DFT results

[harmonic transition-state theory on rev-vdW-DF2] (CH3)3CNH2(ads) → CH3C(CH2)(CH3)NH2(ads) + H(ads) on Ir(111) with 1.9 nm⁻² of preadsorbed hexafluoroacetylacetonate, 1.61 nm² cell, hfac: hexafluoroacetylacetonate (remark: this method missed its lab check on clean surfaces' barriers; may be too fast, as any rise to the separated fragments isn't counted): log10(k1/s⁻¹), forward step, T = 200 °C = 7.3, log10(k1/s⁻¹), forward step, T = 300 °C = 8.2, log10(k1/s⁻¹), forward step, T = 400 °C = 8.8
[HISS] near-interface trivalent silicon (two Si back bonds, one O back bond), HfO2 on Si(001), 0.4 Å into the Si from interface 1, the upper (001) face of Si against HfO2, total charge 0, reaction: Si• + HCl → Si-Cl + H (remark: one path at one site in one model; the released atom ends up bonded, not free; an end point may not be fully relaxed; more than one step, with one saddle converged; the path dips below its start; not checked against measurements): activation barrier in the forward direction = 0.18 eV
[transition-state theory on RPBE] isolated Bi adatom at the A-type step (square microfacet) of Co(0001) (remark: the same calculation in r2SCAN+rVV10 missed its lab check on barriers; the prefactor is assumed, and may be tenfold off): rate constant k(25 °C) per path for descent of the step by the exchange mechanism = 3500 s⁻¹, rate constant k(100 °C) per path for descent of the step by the exchange mechanism = 170000 s⁻¹, rate constant k(250 °C) per path for descent of the step by the exchange mechanism = 1.3e+07 s⁻¹, rate constant k(400 °C) per path for descent of the step by the exchange mechanism = 1.5e+08 s⁻¹
[LAK on r²SCAN geometries] amorphous In-Ga-Zn-O (In:Ga:Zn = 5:1:3), In atom (bonded to 5 O; 2.18 Å from the defect) at an O vacancy holding one H (charge -1; as H on metal; the missing O was bonded to 4 In; nearest metals In at 1.7 Å, In at 1.8 Å, In at 2.2 Å, In at 2.4 Å and Zn at 3.2 Å) (remark: such values missed their lab check, which had only other elements; a learned potential made the glass; it may ionize in a larger cell; metals trap two of the electrons, and in HSE06 such forms are almost never as stable as charge +1): QCC C_Q for In-115 = 193 MHz